{"formula": "(-111) facet of monoclinic HfO2 hydroxylated to 2.3 terminal and 2.3 bridging OH sites per nm²", "case": "band of the Hf-O stretch of OH bonded to Hf (one mode per cell) at the reacting site before the step O-H* + O-Hf(OH)3* → (O)2Hf(OH)2* + H2O (earlier: HfCl4 binds at O-H and loses Cl as HCl, then H2O replaces the grafted group's Cl with OH, releasing HCl (three times)), cell covering 1.3 square nanometres", "xc": "rev-vdW-DF2", "mean bond distance of the stretching bonds [Å]": 1.928}
{"formula": "a-InGaZnO4 (6.9 OH/nm²)", "case": "band of the Ga-O stretch of OH bonded to Ga (the higher in wavenumber of 2 such; one mode per cell) at the reacting site before the step O-H* + HfCl4 → O-HfCl3* + HCl, cell covering 1.2 square nanometres", "xc": "r²SCAN+rVV10", "remark": "one small patch, and a learned potential made the glass", "mean bond distance of the stretching bonds [Å]": 1.789, "bond-projected interatomic force constant in Cartesian coordinates [eV/Å²]": 19.8}
{"formula": "α-cristobalite SiO2(101) surface with 4.9 single silanol groups per nm²", "case": "band of the O-H stretch of weakly hydrogen-bonded OH bonded to Si (the highest in wavenumber of 3 such; one mode per cell) at the reacting site after the step Hf-O-H* + HfCl4 → Hf-O-HfCl3* + HCl (earlier: HfCl4 binds at O-H and loses Cl as HCl, then H2O replaces the grafted group's Cl with OH, releasing HCl (three times)), cell covering 1.6 square nanometres", "xc": "rev-vdW-DF2", "remark": "the product may have lower forms", "mean bond distance of the stretching bonds [Å]": 0.978}
{"formula": "β-Si3N4(0001) surface terminated with 6.0 NH2 and 6.0 NH per nm²", "case": "band of the Si-N stretch of NH2 bonded to Si (3 modes per cell) at the reacting site after the step N-H* + HfBr4 → N-HfBr3* + HBr, cell covering 1.5 square nanometres", "xc": "rev-vdW-DF2", "remark": "the product may have lower forms", "mean bond distance of the stretching bonds [Å]": 1.739}
{"formula": "hydroxylated α-Al2O3(0001) (15.3 bridging OH/nm²)", "case": "band of the symmetric Si-C stretch of CH3 bonded to Si (one mode per cell) at the reacting site before the step O-SiMe3* + AlMe3 → O-AlMe2* + SiMe4 (earlier: SiMe3(NMe2) binds at O-H and loses NMe2 as HNMe2), cell covering 1.4 square nanometres", "xc": "r²SCAN+rVV10", "mean bond distance of the stretching bonds [Å]": 1.882, "bond-projected interatomic force constant in Cartesian coordinates [eV/Å²]": 13.7, "assigned motion's contribution to the vibrational band [%]": 61}
{"formula": "Mo(110) with no preadsorbed species", "case": "band of the symmetric Mo-N stretch of NH bonded to two Mo and N (mixed with the skeletal bend at NH bonded to two Mo and N; one mode per cell) at the reacting site after the step N2H4 → NHNH2* + H* (N2H4 dissociates at a bond to H), cell covering 1.1 square nanometres", "xc": "PBEsol", "remark": "the product may have lower forms", "mean bond distance of the stretching bonds [Å]": 2.140}
{"formula": "Ru(0001) with no preadsorbed species", "case": "band of the antisymmetric Co-C stretch of CH bonded to two C and Co (one mode per cell) at the reacting site after the step CoCp(CO)2 → Co(C5H5)(CO)* + CO*, cell covering 1.0 square nanometres", "xc": "r²SCAN+rVV10", "remark": "the product may have lower forms", "mean bond distance of the stretching bonds [Å]": 2.069, "bond-projected interatomic force constant in Cartesian coordinates [eV/Å²]": 5.1, "assigned motion's contribution to the vibrational band [%]": 67}
{"formula": "W(110) with a (2×1) half-layer of O in threefold hollows", "case": "band of the Si-O stretch of O bonded to Si and three W (mixed with the symmetric W-O stretch of O bonded to Si and three W; one mode per cell) at the reacting site after the step SiMe3(NMe2) → SiMe3* + NMe2*, cell covering 1.1 square nanometres", "xc": "r²SCAN+rVV10", "remark": "the product may have lower forms", "mean bond distance of the stretching bonds [Å]": 1.719, "bond-projected interatomic force constant in Cartesian coordinates [eV/Å²]": 12.6, "assigned motion's contribution to the vibrational band [%]": 61}
{"formula": "OH/H-terminated Si(100)-(2×1) (one of each per dimer, all OH on the same side of the dimer row)", "case": "band of the Hf-N stretch of N bonded to two C and Hf (3 modes per cell) at the reacting site after the step O-H* + Hf(NEtMe)4 → O-Hf(NEtMe)3* + HNEtMe, cell covering 1.2 square nanometres", "xc": "r²SCAN+rVV10", "remark": "the product may have lower forms", "mean bond distance of the stretching bonds [Å]": 2.034, "bond-projected interatomic force constant in Cartesian coordinates [eV/Å²]": 18.0, "assigned motion's contribution to the vibrational band [%]": 33}
{"formula": "Rh(111) with no preadsorbed species", "case": "band of the symmetric Rh-O stretch of OH bonded to three Rh (one mode per cell) at the reacting site after the step H2O → OH* + H* (H2O dissociates at a bond to H), cell covering 1.0 square nanometres", "xc": "rev-vdW-DF2", "remark": "the product may have lower forms", "mean bond distance of the stretching bonds [Å]": 2.145}